Formula & Symmetry & System & Functional & Calculated E$_{gap}$ [eV] \\
\hline
rubidium platinum palladium fluoride Rb$_{4}$PtPdF$_{12}$ & R$\bar{3}$m & biaxially strained by -2.4% in the (0001) plane & rev-vdW-DF2 & 1.56 \\